Within HSE06, rhombohedral ordered Hf₀.₇₅Zr₀.₂₅S₂ in R3̄m, no. 166 is found to have a calculated band gap of 1.28 eV.